Calculated properties

- N on O's site with added H near the interface of amorphous Al2O3 on amorphous InGaZn4O7, 6.4 Å into the amorphous InGaZn4O7 from interface 1: r2SCAN meta-GGA (remark: one site in one model; a nearby site is lower; a lower state of another sort isn't counted; includes a wider rearrangement of the stack; an unsure charge correction; not checked against measurements) H binding energy with EF at the valence band edge of a-InGaZn4O7 (free-atom reference, positive = bound) 4.07 eV
- p(2×1)-O/Mo(110) (0.5 ML, threefold hollow), C atom (in C4H10O3P; bonded to 2 H, C and P) of reacted BuPO3H2 (split into C4H10O3P (on Mo) and H (on O)), coverage 0.55 per nm²: r2SCAN on r2SCAN+rVV10 geometries (remark: other products may be lower) ground-state Bader charge of C -0.63 e, final-state Bader charge of C, including the core-hole charge -1.40 e, adsorbate Bader electron gain in the core-hole state (overstates charge transfer) 0.26
- the reaction Rh(EtCp)(CO)2* + O* → Rh(cyclo[C(CHCH3)CHCHCHCH])(CO)2* + OH* on Rh(111) precovered with 7.6 O per nm², 1.57 nm² cell: RPBE//rev-vdW-DF2 (remark: the layer rearranges into a higher form than its reference, and a lower one may exist; the layer has a lower arrangement that the search missed; the search may have missed a lower arrangement of the layer) Ea relative to separately adsorbed reactants 1.07 eV
- a-In–Ga–Zn–O with cation ratio In:Ga:Zn = 2:1:3, Zn atom (bonded to 4 O; 3.94 Å from the defect) at interstitial H (charge -1; as H on metal; nearest metals Zn at 1.7 Å, Zn at 1.8 Å, Zn at 1.9 Å, Ga at 3.5 Å and In at 3.5 Å): r2SCAN meta-GGA (remark: such values missed their lab check; a learned potential made the glass; usually not the lowest form at this charge; includes a lasting rearrangement of the glass) nuclear quadrupole coupling constant C_Q of ⁶⁷Zn -20.7 MHz, asymmetry parameter of the nuclear quadrupole interaction 0.35
- W on Ga's site with added H near the interface of amorphous Al2O3 on β-Ga2O3(-201), 0.3 Å into the β-Ga2O3 from interface 1: HSE06 hybrid DFT (remark: one site in one model; the passivant doesn't stay bonded at the defect; not checked against measurements) passivation reaction energy (negative if exothermic) exchanging atoms with H2 molecules (Fermi level at mid-gap of β-Ga2O3) -0.88 eV
- SiH2Cl2 adsorbed on Cl-precovered (9.1 nm⁻²) Si-terminated NbSi2(10-12), 1.53 nm² cell: r2SCAN+rVV10//rev-vdW-DF2 (remark: the same calculation in rev-vdW-DF2 missed its lab check on clean surfaces; the surface itself rearranges; the layer rearranges into a lower form than its reference; an adsorbed state may be short-lived; it may split as it lands; the layer has a lower arrangement that the search missed; the search may have missed a lower arrangement of the layer; may include a further rebuilding of the surface; it binds differently on the clean surface) adsorption energy penalty vs. the clean surface (positive = weaker binding) 0.57 eV
- single Ir adatom at an A step (with a square microfacet) of Ti(0001): DFT (PBEsol) (remark: the same calculation in r2SCAN+rVV10 missed its lab check on barriers; the adatom is metastable, as it's lower once it enters or rearranges the surface; the program warned about an electronic state) migration barrier on the upper terrace, by hopping 0.365 eV, interlayer hopping barrier Ea, upper step edge → lower terrace 0.611 eV, activation energy for step descent via the exchange mechanism, starting at the upper edge 0.370 eV
- a single Pt adatom on Au(111) under 1.5% of biaxial tension: transition-state theory on r2SCAN+rVV10 (remark: not checked against measurements) jump rate per path along the easiest diffusion direction at 25 °C 9.5e+08 s⁻¹, jump rate per path along the easiest diffusion direction at 100 °C 4.6e+09 s⁻¹, jump rate per path along the easiest diffusion direction at 250 °C 2.7e+10 s⁻¹, jump rate per path along the easiest diffusion direction at 400 °C 7.4e+10 s⁻¹
- beta-Si3N4 (P6_3/m), phosphorus–oxygen defect pair (P(Si)–O(i)), net spin 1 μB at charge -2 and 0 μB at charge -3, in a metastable form at charge -2: HISS (remark: it has rearranged away from the named sites; one charge is never the lowest (negative U); such values missed their lab check) FWHM at 0 K of the luminescence from electron capture by a centre of charge -2 0.76 eV, emission FWHM at 0 K for hole capture in charge state -3 0.63 eV
- amorphous SiO2 slab bearing 4.1 OH per square nanometer of surface, band of the antisymmetric C-H stretch of CH2 bonded to C and N (the lower in wavenumber of 2 such; one mode per cell) at the reacting site before the step O-H* + (O)2Hf(NEtMe)2* → (O)3Hf(NEtMe)* + HNEtMe (earlier: Hf(NEtMe)4 binds at O-H and loses NEtMe as HNEtMe, then the grafted group loses NEtMe as HNEtMe to another O-H), 1.5 nm² cell: rev-vdW-DF2 (remark: not checked against measurements; one small patch, and a learned potential made the glass) per-cell infrared absorption intensity for light polarized normal to the surface 18 km/mol
- gaseous TeMe2, name: dimethyltellurium: binary-encounter-Bethe (BEB) theory on G0W0 levels//ωB97X-D3(BJ) (remark: not checked against measurements) total cross section for ionization by electron impact at 8 eV 0.117 Å², total cross section for ionization by electron impact at 10 eV 0.921 Å², total cross section for ionization by electron impact at 12 eV 1.92 Å², total cross section for ionization by electron impact at 15 eV 3.53 Å², total cross section for ionization by electron impact at 20 eV 6.46 Å², total cross section for ionization by electron impact at 30 eV 10.1 Å²
- 2H-MoSe2 (P63/mmc) with Te on 2.08% of the Se sites (6.7×10²⁰ cm⁻³), bulk layered crystal, periodic array of neutral dopants, at the undoped r2SCAN+rVV10 lattice, no spin-orbit coupling: r2SCAN on r2SCAN+rVV10 geometries (remark: not checked against measurements) electron–dopant scattering potential (rms matrix element × cell volume) for states 0.63 Å⁻¹ apart and 0.01 eV from the band edge 5 eV Å³
- (0001)-oriented α-Al2O3 with its surface hydroxylated to 15.3 bridging OH per nm², N atom (bonded to C and Ta; accepting an H bond from O) of intact adsorbed Ta(NtBu)(NMe2)3, coverage 0.73 per nm²: r2SCAN ΔSCF on r2SCAN+rVV10 geometries (remark: its lab check passed, but had no case like this) N 1s BE (vs. E_vac of the adsorbate-free surface, one-point calibration to experiment) 400.77 eV
- the reactant complex of the gas-phase protolysis Al(CH3)(OH)2 + H2O → Al(OH)3 + CH4, singlet: ωB97X-D3(BJ) molar entropy at 298 K and 1 bar referenced to the isolated reactants -138.0 J/(mol K), total Hirshfeld charge of the reactant 1 fragment -0.26 e
- c-Si, sulfur–sulfur defect pair (S(Si)–S(Si)), in its lowest form at each charge: HSE06 hybrid DFT defect level E(+1/0) − Ev, hydrostatic strain with ΔV/V₀ = -1.5% 1.014 eV, defect level E(+1/0) − Ev, hydrostatic strain with ΔV/V₀ = +1.5% 1.048 eV, charge transition level ε(+1/0) relative to the VBM at -2% biaxial strain in the (001) plane, most favorable defect orientation 0.856 eV, defect level E(+1/0) − Ev in the most stable orientation, uniaxially stressed along [110] to -1% strain 0.958 eV, defect level E(+1/0) − Ev in the most stable orientation, uniaxially stressed along [110] to +1% strain 1.019 eV
- wurtzite-structure Zn0.67Mg0.33O with 4.17% cation-site occupancy by germanium and 4.17% charge-compensating metal-site vacancies, stress-free, one quasi-random Zn28Mg16Ge2O48 cell, uniform polarization reversal through the layered hexagonal structure: DFT-LDA (remark: the same calculation in r2SCAN+rVV10 missed its lab check; real films switch at far lower fields) theoretical intrinsic coercivity from the steepest slope of the polarization-reversal path, forward 7.2 MV/cm, backward intrinsic coercive field (maximum-slope estimate from the switching path) 7.7 MV/cm